Simulation summary

- Ti_Co in CoSi2(111) (Si-terminated, site depth 0.7 Å): r²SCAN+rVV10 on rescaled rev-vdW-DF2 geometries (remark: the same calculation in rev-vdW-DF2 missed its lab check on pure metals; the thin clean slab is slightly more stable with its upper planes slid; reference state: metastable, as the impurity lies lower away from the site) solute segregation energy (zero at the corresponding site 3.8 Å deep, negative where this site is more stable) -0.65 eV
- bare C54 TiSi2(001) surface, acetylacetone (enol) adsorbed, 1.57 nm² supercell: RPBE//r²SCAN+rVV10 (remark: not checked against measurements; the slab has a lower form) E_ads of the molecule (negative = bound) -0.76 eV
- interstitial hydrogen near the interface between amorphous Al2O3 and the underlying amorphous InGa3Zn2O8, host a-Al2O3, depth from interface 1: 0.6 Å, bonded neighbors: 1 O at q = +1, 2 O at q = -1: hybrid DFT (HSE06) (remark: one site in one model; shallow levels aren't counted) stable charge state across the a-InGa3Zn2O8 band gap 1 e
- gaseous HfCl(OH)2, name: chlorodihydroxohafnium: binary-encounter-Bethe (BEB) theory on Hartree-Fock orbitals with an ωB97M-V threshold (remark: not checked against measurements; Hartree-Fock's electronic state may differ from DFT's) Maxwell-averaged electron ionisation rate coefficient ⟨σv⟩ at Te = 2 eV 6e-16 m³/s, Maxwell-averaged electron ionisation rate coefficient ⟨σv⟩ at Te = 3 eV 3.3e-15 m³/s, Maxwell-averaged electron ionisation rate coefficient ⟨σv⟩ at Te = 5 eV 1.7e-14 m³/s, Maxwell-averaged electron ionisation rate coefficient ⟨σv⟩ at Te = 10 eV 8e-14 m³/s
- the reaction SiCl2OC(CH3)(CHC(CH3)(O))* → acac* + SiCl2* on Ni/Si-terminated NiSi(111), acac: acetylacetonate: rev-vdW-DF2 (remark: not checked against measurements; the surface itself rearranges) ΔEr (each adsorbed species calculated separately) 0.16 eV
- *NH2NH → *NHNH + *H over Ir(111): RPBE//rev-vdW-DF2 energy barrier for the surface reaction from the adsorbed initial state 1.09 eV
- hydroxylated monoclinic HfO2 (-111) facet with 2.3 terminal OH and 2.3 μ-OH groups per nm², intact adsorbed HBr, adsorbate coverage of 0.76 per nm²: r²SCAN on r²SCAN+rVV10 geometries (remark: at best metastable, as a reacted form is lower) vacuum-level shift upon adsorption (vs. the adsorbate-free surface) 0.14 eV
- amorphous indium gallium zinc oxide (In:Ga:Zn = 5:1:6 in atomic ratio) with interstitial hydrogen, simulation cell of 162 atoms, sample ID 6: HSE06 (relaxed in HSE06) (remark: a learned potential made the glass; not checked against measurements; the RPA puts such levels lower in energy) (+1/-1) CTL below the CBM (minimum-energy site for each charge, hydridic H only at -1) -0.92 eV, EC − ε(+1/-1) with each charge state at its lowest-energy site -0.70 eV
- methylated a-SiO2 (SiOCH model) with 2.8 Si-CH3 and 1.4 OH per nm², isopropanol adsorbed, 1.45 nm² supercell: ωB97M-V//r²SCAN+rVV10 (remark: not checked against measurements; one patch of a glass that a learned potential made; the slab may have a lower form) E_ads of the molecule (negative = bound) -0.85 eV
- otherwise H-passivated Ge(001)-2×1 surface, reaction Ga(CH3)2* + H* → GaCH3* + CH4(g) (elimination from an adsorbed fragment; the group's CH3 leaves with the other site's H) at neighbouring atoms of two dimers in one row (Ge-Ga(CH3)2 and Ge-H), 2.56 nm² surface cell: HSE06-D3(BJ)//r²SCAN+rVV10 (remark: not checked against measurements) net reaction energy to the desorbed, separated products 0.19 eV, energy of reaction to the adsorbed products (desorption not included) 0.19 eV, energy needed to release the adsorbed product into the gas phase 0.00 eV
- aqueous-phase reaction [Pb(NH3)2(H2O)2]²⁺ + NH3 → [Pb(NH3)3(H2O)2]²⁺: ωB97M-V/SMD//B3LYP-D4 with 12 explicit outer waters (remark: this method missed its lab check; the method's mean absolute error on like measurements is 1.8 log units) log stability constant (log₁₀ K) at 25 °C 2.3, ΔrG⦵(25 °C) -13.2 kJ mol⁻¹
- H-covered 4H-SiC(11-20), reaction SiH2(g) + H* → SiH3* (insertion in a surface bond) at a surface Si atom, 1.07 nm² cell: r²SCAN+rVV10 d(Si–Si) at the TS (bond formed) 2.40 Å, d(Si–H) at the TS (bond formed) 1.60 Å, R(Si-H) in the transition-state geometry, bond broken 1.82 Å, lower limit of the transition-state imaginary frequency 312 1/cm
- the aqueous cleavage of the Si-O bond of SiF3-OSiF3 (a cluster model of SiO2) by acid hydrolysis with H3O⁺, 3 further explicit waters, etchant at 1 mol/L, an alternative to the lowest path found, associative path: PBE0-D3(BJ)/SMD//B3LYP-D4 (remark: this method missed its lab check; the vibrations don't confirm a saddle; probably too high, as the hydronium must stay beside the bond) ΔG‡(25 °C, largest rise from reactants or any earlier minimum) 67.5 kJ mol⁻¹
- Co (P63/mmc), randomly placed interstitial O atoms, 6.2 per 100 lattice sites, begun with parallel moments: DFT-PBEsol g(EF), electronic density of states per atom at the Fermi level 0.88 states/(eV atom)
- gas-phase reaction TiEt4 + H2S → TiEt3(SH) + C2H6: PBE0-D3(BJ) imaginary frequency of the transition state (absolute value) 635 1/cm, TS S-H bond distance (cleaving bond) 1.529 Å, TS Ti-C bond distance (cleaving bond) 2.216 Å, r‡(C···H), forming 1.563 Å, r‡(Ti···S), forming 2.795 Å
- initially bare anatase TiO2(101), after replacing 0.9 O per nm² by 2 F each, 1.16 nm² cell: r²SCAN+rVV10 (remark: from a provisional projection) baseline mean ICOHP per surviving Ti–O back bond, prior to modification, surface Ti that goes on to bond 1 added F -3.76 eV, mean ICOHP of the intact Ti–O back bonds after modification, for surface Ti bonded to 1 added F -4.34 eV
- a 3-layer stack of MoS2 in AbA BcB CaC stacking, sites lettered from the bottom, anions in capitals: rev-vdW-DF2 with spin-orbit coupling (remark: not checked against measurements) fraction of the CBM state localized on layer 2 from the bottom 44 %, fraction of the CBM state localized on layer 3 from the bottom 14 %
- interstitial H in amorphous In-Ga-Zn oxide (In:Ga:Zn = 4:2:3), charge -1, as a hydroxyl whose O is bonded to Zn at 2.01 Å, Zn at 2.05 Å, In at 2.25 Å, with the next O 1.82 Å from H: DFT (r2SCAN) (remark: a learned potential made the glass; this method's wavenumbers just missed their lab check) harmonic O–H stretch wavenumber 3463 1/cm, O–H bond distance 0.978 Å, Bader charge of H 0.60 e
- Ru(0001) (clean surface), reaction C6H15O3Si* + H2 → Si(nPr)(OMe)3 + H* at a full inhibitor layer of trimethoxy(propyl)silane (bound by Si(nPr)(OMe)3 → SiC6H15O3* + ½ H2; 1.9 per nm²), lateral cell area 1.57 nm², under 10 Pa of gas: transition-state theory on r²SCAN+rVV10 (remark: this method missed its lab check on layers' densities and losses; the reference surface relaxed to a lower form) −kB d ln k_des/d(1/T) of the gaseous product at 250 °C 1.22 eV, log10 of the attempt frequency for desorption of the volatile product in s⁻¹ at 250 °C 19.8, log10(k_des/s⁻¹) of the gaseous product at 250 °C 8.1
- the reaction Mo((CH3)3CN)Cl* → MoCl* + (CH3)3CN* on Mo(110): harmonic transition-state theory on rev-vdW-DF2 (remark: this method missed its lab check on barriers; the saddle is mainly another motion than the bond's breaking) log10 of the forward rate coefficient in s⁻¹ at 200 °C 5.9, log10 of the forward rate coefficient in s⁻¹ at 300 °C 7.0, log10 of the forward rate coefficient in s⁻¹ at 400 °C 7.8, log10(k_rev/s⁻¹) at 300 °C, per site at unit coverages 6.1
- rutile TiO2, (001) film strained to take up 50% of its lattice mismatch with RuO2, single-domain P42/mnm phase, ideal rutile frame with a ≤ b, at 0 K and constant strain: r²SCAN+rVV10 with PBEsol's Born charges and ε∞ (remark: this method missed its lab check; undoped rutile TiO2 comes out much too soft) large-signal out-of-plane permittivity over ±1 MV/cm 251, field-induced polarization perpendicular to the film at 1 MV/cm 22.14 μC/cm2, energy-storage density W at 1 MV/cm normal to the film 10.10 J/cm³
- gas-phase reaction SiCl3N(C(CH3)(NCH(CH3)2))(CH(CH3)2) → CH3CH(CH3)NC(CH3)NC(CH3)CH3 + SiHCl3: rev-vdW-DF2//PBE0-D3(BJ) (remark: the same calculation in ωB97M-V missed its lab check on main-group barriers) activation enthalpy of an individual reaction step at 298 K 186.5 kJ mol⁻¹
- Y,Ga-codoped polar orthorhombic (Pca2_1) Hf0.5Zr0.5O2 with Y on 6.25% and Ga on 6.25% of the cation sites and compensating vacancies on 3.12% of the O sites, cell and ions relaxed to zero stress, single Hf14Zr14Y2Ga2O62 SQS cell, single-domain state, 1 along the long axis, 3 along P measured from the fluorite phase: DFT (r2SCAN) (remark: not checked against measurements) stiffness matrix element C11 324 GPa, stiffness matrix element C22 350 GPa, stiffness matrix element C33 379 GPa, stiffness matrix element C23 126 GPa, stiffness matrix element C13 101 GPa, stiffness matrix element C12 125 GPa
- the reaction CH2CHC* → CH2* + CHC* on Co/Si-terminated CoSi(100) precovered with 15.4 Si per nm², 1.17 nm² cell: r²SCAN+rVV10//rev-vdW-DF2 (remark: the same calculation in rev-vdW-DF2 missed its lab check on clean surfaces' barriers; the surface itself rearranges; the barrier may be too high, as the path starts above the reactants' lowest state; the slab's lower magnetic state isn't used) reverse activation barrier from the separately adsorbed products 2.76 eV